The Fe–Si complex (Fe_Ga–Si_Ga) in wurtzite GaN (P63mc, #186) (charge +1, spin 5/2, about C1 symmetry, nucleus: Ga with 4 N at 1.94 to 1.96 Å, 3.19 Å from the atom with the most spin) was studied in HSE06 (remark: the isotropic part lacks core polarization), where its A_iso(⁶⁹Ga) equals 6.47 MHz and its ⁶⁹Ga anisotropic hyperfine parameter b (A∥ = a + 2b) equals 1.06 MHz. Cd replacing Ga in beta-Ga2O3 (C2/m, #12) (charge +1, spin 1, on the Ga site with 6 O at a mean 2.00 Å, about Cs symmetry, nucleus: Ga with 6 O at 1.93 to 2.04 Å, 2.01 Å from the atom with the most spin, mean of 2 alike) was studied in DD-PBE0 on HSE06 geometries (remark: the isotropic part lacks core polarization), where its A_iso(⁶⁹Ga) equals -26.8 MHz and its ⁶⁹Ga anisotropic hyperfine parameter b (A∥ = a + 2b) equals 0.17 MHz.